Calculated properties

We ran r2SCAN meta-GGA on chalcopyrite GeN2Zn (biaxially strained by +1% in the (001) plane, cell otherwise fixed) and found that its mean distance to the closest neighbouring atom is 1.920 Å, its minimum first-shell distance around N is 1.875 Å and its largest N–ligand distance in the first coordination shell is 2.055 Å.